compound	space group	functional	average volume per atom [A^3/atom]
Sc5Ag4Si6	Immm	r2SCAN	18
monoclinic TlPHS₃	C2/m, #12	r2SCAN	22
cubic intermetallic ScRuAgIn	F4̄3m, #216	r2SCAN	18
orthorhombic intermetallic MgAu₂Al₂	Pmmn, #59	r2SCAN	18
hexagonal intermetallic Ta₆Ga₅	P6₃/mmc, #194	r2SCAN	17
monoclinic intermetallic MgAg₅Ga₆	C2/m, #12	r2SCAN	17
cubic cesium sodium plutonium bromide (Cs₄NaPu₃Br₁₂)	Im3̄m, #229	r²SCAN+rVV10	39
orthorhombic intermetallic La₃ScSn₂	Immm, #71	r2SCAN	32
monoclinic indium aluminum chromium selenide (InAl₂CrSe₆)	C2/c, #15	r2SCAN	24
trigonal potassium thallium zinc chloride (KTlZnCl₆)	P312, #149	r²SCAN+rVV10	28
monoclinic MoMnLaCaO₆	Pc, #7	r²SCAN+U	13
tetragonal intermetallic La₂Ag₄Zn₃Al	P4̄m2, #115	r2SCAN	21